Simulation summary

Crystal	Space group	System	Method	Remark	Result
polar orthorhombic HfO2	Pca21	vacant Hf site, total spin moment of 0 μB in the -2 charge state and 1 μB in the -3 charge state, with a metastable structure in the -2 charge state	HISS	one charge is never the lowest (negative U); this method missed its lab check	trap level Et − Ev (2-/3-) 2.18 eV; trap depth Ec − Et (2-/3-) 4.79 eV
4H-SiC	P63mc	W on C's site, on the 2b site with 4 Si neighbours at a mean 1.88 Å	DD-RSH-CAM	spin-orbit coupling matters here, and is left out; less sure for a partly filled d or f shell	trap level Et − Ev (0/-) 3.09 eV; trap depth Ec − Et (0/-) 0.25 eV